Calculations on diffusion of the substitutional Mo–Al-vacancy pair along the Σ3 (111)[1$\bar{1}$0] STGB of CsCl-type IrAl with DFT (r2SCAN) (remark: not checked against measurements; not relaxed in its magnetic state) yield a segregation energy from the same defect in bulk IrAl (negative if bound) of -0.78 eV.